Calculations on Ti$_{5}$WCo$_{4}$ [P4/mmm] with EAM (force field) yield a VRH shear modulus G of 47.00 GPa, a VRH-averaged elastic modulus E of 127.1 GPa, an elastic stiffness constant C$_{11}$ of 166.8 GPa, an elastic stiffness constant C$_{12}$ of 130.4 GPa, an elastic stiffness constant C$_{13}$ of 131.8 GPa and an elastic stiffness constant C$_{33}$ of 162.8 GPa.